## interstitial O in amorphous InGaZnO4, at a site where it rests at charge 0 as a peroxide ion, with O bonded to Ga at 1.88 Å, Zn at 2.07 Å, and O bonded to Zn at 2.00 Å, Zn at 2.22 Å, Fermi level at the conduction band minimum, against ½O2
r²SCAN results
remark: a learned potential made the glass; not checked against measurements, and a related check on crystals missed; one site in one model; includes a lasting rearrangement of the glass
formation energy at charge -2: -0.78 eV

## α-cristobalite SiO2(101) with 4.9 Si-H per nm², reaction SiMe3(NMe2) → SiMe3* + NMe2* (opening one of the surface's Si-O bonds; SiMe3(NMe2) = (dimethylamino)trimethylsilane), 1.63 nm² cell, gas at 10 Pa
transition-state theory on ωB97M-V//r²SCAN+rVV10 results
remark: r2SCAN+rVV10 missed its lab check on sticking probabilities; the product can fall back, so it assumes a further step that takes 1 s; with estimated vibrations
log10 of the site-normalized net reaction rate in s⁻¹ at 150 °C, with competing channels neglected: -25.4
log10 of the site-normalized net reaction rate in s⁻¹ at 250 °C, with competing channels neglected: -23.6
log10 of the site-normalized net reaction rate in s⁻¹ at 350 °C, with competing channels neglected: -22.3
log10 of the site-normalized net reaction rate in s⁻¹ at 450 °C, with competing channels neglected: -21.4